Calculated properties

We ran optB88-vdW on β-WB (Cmcm) and found that its electronic density of states near the Fermi level (within about 0.2 eV) is 0.402 states/eV per atom and its ⟨vF⟩ is 6.627 10⁵ m/s.